DFT results

## CoPdGeSi in No. 99
MACE-MPA-0 (machine-learned potential) results
wavenumber of the lowest-lying optical phonon at the Brillouin zone centre (negative if imaginary): 123.0 cm^-1

## AgCu₄Al₅ in No. 8
PET-OMat-S (machine-learned potential) results
wavenumber of the lowest-lying optical phonon at the Brillouin zone centre (negative if imaginary): 80.07 cm^-1

## FeNiS₄ in No. 10
DFT-LDA results
wavenumber of the lowest-lying optical phonon at the Brillouin zone centre (negative if imaginary): 162.8 cm^-1

## MoGeSi in No. 107
DFT-LDA results
wavenumber of the lowest-lying optical phonon at the Brillouin zone centre (negative if imaginary): 198.3 cm^-1

## MgHgS2 in R3m
DFT (PBE) results
wavenumber of the lowest-lying optical phonon at the Brillouin zone centre (negative if imaginary): 46.14 cm^-1

## TiSnS4 in Imma
SevenNet-0 (machine-learned potential) results
wavenumber of the lowest-lying optical phonon at the Brillouin zone centre (negative if imaginary): 48.51 cm^-1

## MnFeB₂ in No. 31
MACE-MPA-0 (machine-learned potential) results
wavenumber of the lowest-lying optical phonon at the Brillouin zone centre (negative if imaginary): 188.9 cm^-1

## C in R-3m
optB86b-vdW results
wavenumber of the lowest-lying optical phonon at the Brillouin zone centre (negative if imaginary): 21.28 cm^-1